Boltzmann equation in r2SCAN predicts that Li6Hf2Zr5TiNi8In6Pb2 (space group R3m) has a r2SCAN BTE coherent share of κ_lat at 300 K of 3.24 %, a ratio of κL in the most conductive direction to that in the least conductive at 300 K (Boltzmann transport, r²SCAN) of 1.81, a κ_lat along the lowest-conductivity axis (T = 300 K, BTE, r²SCAN) of 3.50 W m-1 K-1, an average phonon linewidth-to-frequency ratio at 300 K from the Boltzmann transport equation with r2SCAN of 0.47 % and a κl,avg (300 K, phonon BTE, r2SCAN) of 5.39 W m-1 K-1.
r2SCAN+U gives Lu3BiTi4O14 (space group R-3m) a net magnetic moment μ of 0.00 μB per atom.
r2SCAN+rVV10 predicts that SrThP₂ (space group I4₁/amd, No. 141) has a ΔHf of -1.59 eV per atom.
r2SCAN predicts that ThIr₃B (space group Pm-3m, No. 221) has a density of 17.20 g/cm3, a formation energy with respect to competing phases of 91 meV per atom, an E_coh of 7.39 eV per atom and an electronic density of states at the Fermi level N(EF) of 0.06 per eV per atom.
r2SCAN+rVV10 gives BaTlBi (space group F-43m) a net magnetic moment μ of 0.00 μB per atom.
r2SCAN+rVV10 gives the (211) surface plane of Sr₂PtAu (space group Fm-3m, No. 225) a specific surface energy of 0.83 J/m².
phonons alone in r2SCAN, at 300 K gives LiMg₂Ag (space group Fm-3m, No. 225) a r2SCAN electron mean free path at 300 K of 21.3 nm.
r2SCAN+rVV10 predicts that Hf₂Pt₂InSb (space group I-42d, No. 122) has a compression modulus of 153 GPa.
r2SCAN+rVV10 gives Ag₂NbMo₂Te₆ (space group C2/m, No. 12) a V/N of 24.0 Å³/atom.
r2SCAN+rVV10 gives the (011) surface plane of CuC₂H₆SeCl (space group P2₁/c, No. 14) a specific surface energy of 0.21 J/m².
HSE06 gives MgTlSb (space group P4/nmm) a calculated bandgap energy of 0.49 eV.
HSE06 gives α-PbO₂ (space group Pbcn, No. 60) a calculated bandgap energy of 0.29 eV. Experimentally, PbO2 (β, P42/mnm) has an optical gap of 1.7 eV.
PBE0 gives MoBO3 (space group R-3c) a ΔHf of -2.11 eV per atom.
r2SCAN gives ordered W₀.₆Mo₀.₄Te₁.₂S₀.₈ (space group P1, No. 1) a V/N of 24.4 Å³/atom.
HSE06 gives SiSF₈ (space group P2₁/m, No. 11) a calculated direct band gap of 7.72 eV.
a fit to the RPA's screening (on r2SCAN's bands) predicts that HfGe4S6 (space group P-1) has an inverse screening length of 1.23 Å⁻¹.
r2SCAN predicts that the (10-14) surface plane of NdGd₃Ge₄O₁₄ (space group R-3m, No. 166) has a specific surface energy of 1.27 J/m².
r2SCAN+rVV10 gives RbInSb4 (space group C2) a density of 5.00 g/cm3, a formation energy with respect to competing phases of 42 meV per atom and an E_coh of 2.70 eV per atom.
AMSET (r2SCAN's bands fitted to HSE06's, with spin-orbit coupling) gives GaO (space group Pbca) (temperature: 300, bands: hse06, carriers: electrons, doping: 19) an electron mobility at 300 K (AMSET) of 184 cm² V⁻¹ s⁻¹, a second-best-axis μn at 300 K computed with AMSET of 137 cm² V⁻¹ s⁻¹, a relative contribution of polar optical phonons to electron scattering in the pure crystal at 300 K of 94 %, an electron POP scattering rate at 300 K (undoped crystal) of 32.5 per ps, an electron mobility at n = 10¹⁹ cm⁻³ and 300 K (AMSET) of 123 cm² V⁻¹ s⁻¹ and an electrical conductivity σ calculated with AMSET for 10¹⁹ cm⁻³ electron doping at 300 K of 197 S/cm.
r2SCAN gives LiAg2SbSeS3 (space group Pmn21) an electronic contribution to the dielectric constant from r2SCAN of 6.56.
r2SCAN predicts that the (100) surface plane of HfSn₂O₆ (space group Pnnm, No. 58) has a specific surface energy of 1.44 J/m².
r2SCAN gives the (111) surface plane of CuBSe₂ (space group P-4m2, No. 115) a specific surface energy of 0.30 J/m².
r2SCAN gives Lu2Hf2N3 (space group C2/m) a G-modulus of 123 GPa and a Young's modulus E of 301 GPa.
r2SCAN gives Zn₂AlSbS₂ (space group Cmc2₁, No. 36) a compression modulus of 64 GPa.